Simulation summary

compound  space group  case  theory  remark  result
gas-phase dissociation WCl5(SMe)⁺ (rearranged) → WCl5⁺ + SMe  -  -  ωB97M-V//ωB97X-D3(BJ)  not checked against measurements  dissociation energy at 0 K 1.60 eV
zirconium(IV) nitride (Zr3N4)  Pnma, orthorhombic  -  r2SCAN+rVV10//rev-vdW-DF2  not checked against measurements  harmonic free energy of formation at 200 °C (from solid Zr and N2 gas at 1 bar) -1.624 eV/atom; harmonic free energy of formation at 300 °C (from solid Zr and N2 gas at 1 bar) -1.570 eV/atom; harmonic free energy of formation at 400 °C (from solid Zr and N2 gas at 1 bar) -1.518 eV/atom
bare Ru(0001)  -  bis(cyclopentadienyl)dimethylhafnium adsorbed on a full inhibitor layer of pyridine (bound by pyridine → pyridine*; 2.5 per nm²), less one molecule per cell,, 1.57 nm² cell  optB88-vdW//r2SCAN+rVV10  not checked against measurements  molecular adsorption energy (negative if bound) -1.29 eV
amorphous In-Ga-Zn-O (In:Ga:Zn = 1:3:6)  -  O atom (bonded to 4 Zn; to 1 Ga and 3 Zn without the defect; 2.65 Å from the defect) at an O vacancy (charge +2; the missing O was bonded to 1 Ga and 3 Zn; nearest metals Zn at 2.0 Å, Zn at 2.5 Å, Zn at 2.7 Å, Ga at 2.8 Å and Ga at 3.1 Å)  r2SCAN meta-GGA  not checked against measurements; a learned potential made the glass; includes a lasting rearrangement of the glass; without the cell's charged background, about 0.2 eV higher per unit of positive charge; with the core hole its sign may differ  initial-state O 1s binding-energy shift (relative to its element's mean in the defect-free film) -0.07 eV; initial-state O 1s binding-energy shift (relative to the same atom without the defect) -0.58 eV
amorphous-phase InGaZnO4  -  Ga atom (bonded to 4 O; 3.97 Å from the defect) at interstitial H (charge +1; as a hydroxyl; nearest metals Zn at 2.2 Å, Zn at 2.4 Å, Zn at 2.7 Å, In at 2.7 Å and In at 2.9 Å)  LAK on r2SCAN geometries  such values missed their lab check; a learned potential made the glass  quadrupole coupling C_Q of ⁷¹Ga 7.5 MHz
4H-SiC  P63mc  C on Si's site next to S on C's site, 4H polytype, charge 0, Cs symmetry  RPBE at r2SCAN's lattice  -  mean distance from C to 3 C neighbours (for the defect's C) 1.606 Å
gas-phase dissociative ionization e⁻ + Ga(MeCp)Me → GaMe + MeCp⁺ + 2 e⁻  -  -  r2SCAN-D4//ωB97X-D3(BJ)  not checked against measurements; a ground state's spin is unsure  thermochemical threshold energy at 0 K 9.11 eV
a parallel bilayer of MoS2 in AbA BcB stacking  -  at +4% biaxial strain, sites lettered from the bottom, anions in capitals  r2SCAN+rVV10  not checked against measurements  valence band maximum relative to the vacuum above (at Γ) -5.530 eV; share of the valence band maximum on layer 1 from the bottom 45 %; share of the valence band maximum on layer 2 from the bottom 55 %; conduction band minimum relative to the vacuum above (at K) -5.080 eV; share of the conduction band minimum on layer 1 from the bottom 100 %; share of the conduction band minimum on layer 2 from the bottom 0.00 %
Ge(111)-Cl surface  -  reaction H(g) + Cl* → HCl(g) (abstraction by a radical) at a surface Ge atom, 1.25 nm² cell  r2SCAN+rVV10  -  zero-point correction to the activation barrier (from the adsorbed state) 0.00 eV; zero-point correction to the transition-state energy (relative to the separated reactants) 0.01 eV; zero-point correction to the adsorption energy before reaction 0.01 eV; zero-point correction to the reaction energy (from the separated reactants to the separated products) 0.15 eV
cerium-doped HfO2, antipolar orthorhombic phase (Pbca), dopant concentration 37.5% of cation sites  -  stress-free, one quasi-random Hf20Ce12O64 cell  r2SCAN+rVV10  not checked against measurements  calculated band gap (counting any defect levels) 2.19 eV
Ru(CH3C(O)CC(CH3)O)(acac) adsorbed on Ru/Si-terminated CsCl-type RuSi(110)  -  acac: acetylacetonate  rev-vdW-DF2  -  shortest bond from adsorbate Ru to surface Si 2.37 Å; shortest bond from adsorbate Ru to surface Ru 2.88 Å; shortest bond from adsorbate C to surface Ru 2.15 Å; shortest bond from adsorbate O to surface Si 1.75 Å; longest C-C bond length within the adsorbate 1.51 Å; longest Ru-O bond length within the adsorbate 2.11 Å
tungsten–bismuth neutral-atom pair in isolation  -  lowest electronic state found, spin-unrestricted  scalar-relativistic Hartree-Fock  unlike r2SCAN's  net number of unpaired spins (1.5 Å apart) 5; net number of unpaired spins (1.6 Å apart) 5